First-principles data

Compound	Method	Remark	Result
V (110) (Im-3m) on SiS2 (110) (Ibam)	r²SCAN+rVV10	-	shortest interatomic distance across the interface 2.22 angstrom; interface dipole potential 0.133 eV
ZrSe2 (0001) (P-3m1)/InGaN2 (010) (Pmc21) [wurtzite (10-10)] stack	r²SCAN+rVV10 with HSE06 band edges	-	band offset VBM(film) − VBM(substrate) 0.318 eV; band offset CBM(film) − CBM(substrate) -0.431 eV
C (110) (Fd-3m) on LaLuO3 (001) (Pnma)	r²SCAN+rVV10	-	shortest interatomic distance across the interface 1.38 angstrom
Li (100) (Im-3m) on Ta2GaC (0001) (P63/mmc), coincidence cell 2	r²SCAN+rVV10	-	work of separation 2.49 J m-2; shortest interatomic distance across the interface 2.45 angstrom; work function difference (film minus the substrate) -1.43 eV
C2/c Y2MoO6(100) on P21/m ZrSe3(001)	r²SCAN+rVV10 with HSE06 band edges	-	band offset VBM(film) − VBM(substrate) -1.09 eV; band offset CBM(film) − CBM(substrate) 1.29 eV
NaI (110) (Fm-3m) on Sc2Si2O7 (010) (C2/m)	r²SCAN+rVV10	-	work of separation 0.866 J m-2; shortest interatomic distance across the interface 2.32 angstrom; interface dipole potential 1.11 eV
P6/mmm YbSi2(10-11) on Pnma Bi2S3(100)	r²SCAN+rVV10	-	shortest interatomic distance across the interface 2.84 angstrom; interface dipole potential -0.0236 eV
Gd2BiO2 (001) (I4/mmm) on GdScO3 (001) (Pnma)	r²SCAN+rVV10	this method failed a lab check: work of separation	work of separation 1.56 J m-2
Cu2O (110) (Pn-3m)/Cu3NbS4 (110) (P-43m) stack	r²SCAN+rVV10 with HSE06 band edges	-	band offset VBM(film) − VBM(substrate) 1.16 eV; band offset CBM(film) − CBM(substrate) 0.539 eV
DyH2 (111) (Fm-3m) on CoSi2 (111) (Fm-3m)	r²SCAN+rVV10	-	work of separation 3.00 J m-2; shortest interatomic distance across the interface 2.94 angstrom; work function difference (film minus the substrate) -2.35 eV
Pnma CaH2(001) on C2/c Y2SiO5(10-1)	r²SCAN+rVV10	-	work of separation 1.41 J m-2; shortest interatomic distance across the interface 2.19 angstrom; interface dipole potential -0.267 eV
Tm (0001) (P63/mmc) on NiAl (111) (Pm-3m)	r²SCAN+rVV10	-	work of separation 3.79 J m-2; shortest interatomic distance across the interface 2.46 angstrom; work function difference (film minus the substrate) -0.941 eV